First-principles data

## Y<sub>4</sub>Bi<sub>3</sub>Te (I4/mmm)
r²SCAN+rVV10 results
energy of formation: -1.27 eV per atom